Formula; Symmetry; System; Method; Remark; Result
tetragonal CrRuPd6; P4/mmm, tetragonal; -; DFT-r2SCAN; doubtful; "elastic constant C44 88.04 GPa; Poisson's ratio (Hill average) 0.338; longitudinal speed of sound in a polycrystal 4.895 km/s; transverse speed of sound in a polycrystal 2.422 km/s; elastic Debye temperature 329.5 K"
Cs2TeO2F4; I4/mmm; -; DFT-PBEsol; doubtful; hole mass (harmonic mean over directions) 3.472 m_e
orthorhombic bismuth oxysulfide (Bi2O2S); Pnnm, orthorhombic; +1% isotropic strain within the (100) plane; r2SCANh; -; calculated band gap 1.78 eV
trigonal Ti6N6TeS2; P-31m, trigonal; -; DFT-r2SCAN; -; volume 12.9 Å³ per atom
hexagonal SnNi5; P-62m, hexagonal; -; PET-OMat-S (machine-learned potential); without LO-TO splitting; highest zone-center phonon frequency 268 cm⁻¹
tetragonal CaMgAuSi2; I-4m2, tetragonal; using the SrMgAuSi2 cell parameters; AM05; -; calculated band gap 0.00 eV
Ti3Pt2NiSi3; P3m1; -; WC; -; calculated smallest direct gap 1.272 eV
monoclinic BaSrMgLaTe4; P2/m, monoclinic; -; r2SCAN+D4+SOC; -; volume 34.7 Å³ per atom